tetragonal Cu₂Ag₃ (P4/mmm), (110) slab, 8.0 Å film
functional: HSE06
work function: 4.17 eV

monoclinic SnGaAu₃ (P2₁/m), (001) slab, 8.6 Å film
functional: GAM
work function: 4.20 eV